First-principles data

Formula & Symmetry & Functional & Calculated band gap [eV] \\
\hline
RuZrN$_2$ & R-3m & SCAN & 0.89 \\